{"formula": "Ca2Ir3Al9", "sg": "Cmcm, no. 63", "case": "(100) surface, outermost layer CaIrAl2, subsurface Al", "xc": "r2SCAN", "mean tensile surface stress (τ_11 + τ_22)/2 [N/m]": 1.7}
{"formula": "GdCu2Si2", "sg": "I4/mmm", "case": "(101) surface, ending in half a plane of Gd over Cu", "xc": "r2SCAN", "mean tensile surface stress (τ_11 + τ_22)/2 [N/m]": 0.8}
{"formula": "Fe3Ge2", "sg": "R-3m, no. 166", "case": "(0001) surface, outermost layer 3 Fe, subsurface Ge", "xc": "r2SCAN", "work function Φ [eV]": 4.63}
{"formula": "Bi6TeO12", "sg": "R-3, no. 148", "case": "Cl_O, 18f site at (0.04, 0.2, 0.39), most favorable growth conditions for the defect", "xc": "r2SCAN+rVV10 with HSE06 band edges", "defect formation energy with E_F halfway between the VBM and CBM [eV]": 2.29}